First-principles data

At the r²SCAN+SOC level, orthorhombic MoRu₇ intermetallic (space group Cmm2) shows an electronic DOS in a window of about ±0.2 eV centered on the Fermi energy of 0.782 states/eV per atom. According to HSE06, Au2AgZn (space group C2/m) has an electronic DOS in a window of about ±0.2 eV centered on the Fermi energy of 0.242 states/eV per atom and a ⟨vF⟩ of 12.30 10⁵ m/s. At the HSE06 level, orthorhombic NiAuIn intermetallic (space group Imma) shows an electronic DOS in a window of about ±0.2 eV centered on the Fermi energy of 0.332 states/eV per atom, an arithmetic mean of the Voigt and Reuss shear moduli of 45.07 GPa, a Young's modulus (Voigt–Reuss–Hill average) of 118.5 GPa, a VRH Poisson's ratio of 0.315, an isotropic aggregate VP of 3.867 km/s and a shear sound speed (polycrystalline) of 2.011 km/s. At the AM05 level, tetragonal Nb₄CuSn intermetallic (space group I422) shows an electronic DOS in a window of about ±0.2 eV centered on the Fermi energy of 0.800 states/eV per atom. At the HSEsol level, trigonal hafnium palladium phosphide HfPd₂P₂ (space group P-3m1) shows an electronic DOS in a window of about ±0.2 eV centered on the Fermi energy of 0.514 states/eV per atom. At the HSE06 level, tetragonal ruthenium palladium germanide RuPdGe₂ (space group P4/mmm) shows an electronic DOS in a window of about ±0.2 eV centered on the Fermi energy of 0.285 states/eV per atom and a ⟨vF⟩ of 7.242 10⁵ m/s. At the optB86b-vdW level, hexagonal Mg₅In intermetallic (space group P-62m) shows an electronic DOS in a window of about ±0.2 eV centered on the Fermi energy of 0.468 states/eV per atom. At the LDA level, trigonal hafnium carbide Hf₂C (space group P-3m1) (in the Ta₂C lattice) shows an electronic DOS in a window of about ±0.2 eV centered on the Fermi energy of 0.571 states/eV per atom and a ⟨vF⟩ of 3.499 10⁵ m/s. At the rMS-RPBEl level, monoclinic MoOBr₂I₂ (space group C2/m) shows an electronic DOS in a window of about ±0.2 eV centered on the Fermi energy of 0.293 states/eV per atom. According to TM, rhombohedral yttrium zirconium arsenide YZrAs₂ (space group R-3m) (in the YZrP₂ lattice) has an electronic DOS in a window of about ±0.2 eV centered on the Fermi energy of 0.383 states/eV per atom and a ⟨vF⟩ of 6.327 10⁵ m/s. According to HSE06, tetragonal ZrNbGe₂Sb₂ (space group P4mm) ((001) plane strained biaxially by -1%) has an electronic DOS in a window of about ±0.2 eV centered on the Fermi energy of 0.223 states/eV per atom, an E_strained − E_unstrained of 3.281 meV atom⁻¹ and an average of the two in-plane principal stresses (tension taken as positive) of -2.679 GPa. According to rev-vdW-DF2, SiSn (space group Amm2) has an electronic DOS in a window of about ±0.2 eV centered on the Fermi energy of 0.093 states/eV per atom. At the PBEsol level, YScRuAg (space group P4mm) shows an electronic DOS in a window of about ±0.2 eV centered on the Fermi energy of 0.603 states/eV per atom, a ⟨vF⟩ of 4.429 10⁵ m/s, an arithmetic mean of the Voigt and Reuss shear moduli of 40.89 GPa, a Young's modulus (Voigt–Reuss–Hill average) of 108.2 GPa, a C11 of 180.9 GPa and a C12 of 60.48 GPa. At the optB88-vdW level, cubic ZrTaRu₂ intermetallic (space group Fm-3m) shows an electronic DOS in a window of about ±0.2 eV centered on the Fermi energy of 0.928 states/eV per atom and a ⟨vF⟩ of 3.826 10⁵ m/s. At the HISS level, Ir2CoAl3 (space group P4/mmm) shows an electronic DOS in a window of about ±0.2 eV centered on the Fermi energy of 0.149 states/eV per atom, an electron spin polarization in an energy window around EF of 15.16 % and a maximum spin magnetic moment on a single atom of 1.333 Bohr magnetons. At the MN15-L level, rhombohedral hafnium tin telluride HfSn₂Te₆ (space group R-3) (at a pressure of 2 GPa) shows an electronic DOS in a window of about ±0.2 eV centered on the Fermi energy of 0.547 states/eV per atom.